DFT results

Formula & Symmetry & Case & Theory & Remark & Result \\
\hline
amorphous organosilica (SiCOH) with a quarter of its siloxane linkages replaced by Si-CH$_2$-Si (represented by Si$_{32}$C$_{16}$O$_{48}$H$_{32}$) & - & one Ne atom, at one cell's bottleneck, in a ring of 8 Si, 2 C and 6 O atoms, centred 1.51 Å from the nearest atom of the undisturbed glass, closest contact Ne to H 2.34 Å & r2SCAN+rVV10 & not checked against measurements; the glass is a bond-switching model & E$_a$ for permeation (highest transition state on the easiest route through the glass vs. the free gas) 0.17 eV; E$_{TS}$ − E$_{min}$ for diffusion (TS: highest point of the easiest path through the glass, min: lowest-energy site) 0.31 eV; ZPE-corrected minus uncorrected permeation barrier 0.02 eV \\
amorphous InGaZnO4 (cooled at 270 K/ps) & - & In atom (bonded to 6 O; 2.55 Å from the defect) at interstitial H (charge -1; as a hydroxyl; nearest metals In at 2.5 Å, In at 2.5 Å, In at 2.8 Å, Zn at 2.8 Å and In at 3.0 Å) & r2SCAN meta-GGA & not checked against measurements; a learned potential made the glass; metals trap two of the electrons, and in HSE06 such forms are almost never as stable as charge +1; without the cell's charged background, about 0.2 eV higher per unit of positive charge; with the core hole its sign may differ & initial-state In 1s binding energy relative to the average for indium in the defect-free film -0.09 eV; initial-state indium 1s core-electron binding energy minus that of the same atom without the defect -0.04 eV \\
NiCl$_2$ (bulk) & R-3m & etch reaction NiCl2(s) + 2 NH3(g) → NiCl2(NH3)2(g) & rev-vdW-DF2//r2SCAN+rVV10 & only r2SCAN+rVV10 has a lab check's verdict; another spin state is close in energy & overall reaction energy, normalized per atom removed -0.57 eV \\
LuGe$_2$ & Cmcm, No. 63 & r2SCAN structure, axes c < a < b & HSE06 hybrid DFT & - & ρλ along the a axis at constant λ 12.2 ×10⁻¹⁶ Ω m²; ρλ along the b axis at constant λ 22.9 ×10⁻¹⁶ Ω m²; ρλ along the c axis at constant λ 9.44 ×10⁻¹⁶ Ω m²; ρ$_{0λ}$ from the directionally averaged conductivity in the constant-mean-free-path approximation 13.0 ×10⁻¹⁶ Ω m² \\
partially F-substituted Si(100)-(2×1):Cl (one Cl per dimer atom, 0.8 Cl nm⁻² exchanged for F) & - & 1.18 nm² cell & rev-vdW-DF2//r2SCAN+rVV10 & r2SCAN+rVV10 missed its lab check on level shifts & change in the vacuum level from the unmodified surface, with potentials aligned deep in the slab 0.05 eV \\
acid dissociation [CoF(H$_2$O)$_5$]⁺ ⇌ [CoF(OH)(H$_2$O)$_4$] + H⁺ in water & - & - & r2SCAN-D4/SMD//B3LYP-D4 with no outer waters and a literature proton hydration energy & the same calculation in ωB97M-V/SMD missed its lab check; the method's mean absolute error on like measurements is 4.0 log units & acid dissociation exponent at 25 °C 11.6 \\
ZnO & - & manganese on the zinc site ($\mathrm{Mn_{Zn}}$), charge +2, spin 3/2, about Cs symmetry, nucleus: Mn with 4 O at 1.77 to 1.82 Å, part of the defect and with the most spin & HSE06 hybrid DFT & not checked against measurements & nuclear quadrupole coupling constant of ⁵⁵Mn 72.6 MHz; EFG asymmetry parameter η 0.70 \\
elementary step *SiBrI$_2$ → *SiBrI + *I on the Si/Ti-terminated (131) facet of TiSi$_2$ (C54 structure, a < b < c) & - & - & harmonic transition-state theory on RPBE//rev-vdW-DF2 & a bond is so stretched that an adsorbate may be little more than its pieces & log10 of the backward rate constant in site⁻¹ s⁻¹ at 300 °C and unit coverages 2.2 \\
the gas-phase dissociative electron attachment e⁻ + AlMe2(SiH3) → AlMe2 + SiH3⁻ & - & - & r2SCAN-D4//ωB97X-D3(BJ) & not checked against measurements & thermodynamic threshold energy at 0 K 1.53 eV \\
single Cu adatom on the Co(0001) surface & - & unreacted with the surface & RPBE & the same calculation in r2SCAN+rVV10 missed its lab check & energy required to remove the adatom from the surface to vacuum as a free atom 2.52 eV \\
Si–Si bond-breaking reaction of F⁻ with Si(SiH$_3$)(SnH$_3$)(OH)-SiH$_3$, a cluster model for SiGeSn, in water & - & 3 further explicit waters, etchant at 1 mol/L, an alternative to the lowest path found, associative path & r2SCAN-D4/SMD//B3LYP-D4 & this method missed its lab check & overall free-energy barrier ΔG‡ (25 °C, largest climb from the reactants or any earlier minimum) 75.3 kJ mol⁻¹ \\
reaction SiC* → C* + Si* on Si-terminated PtSi(011) (axes b < a < c) & - & - & rev-vdW-DF2 & not checked against measurements & energy of reaction with all species adsorbed separately 0.85 eV \\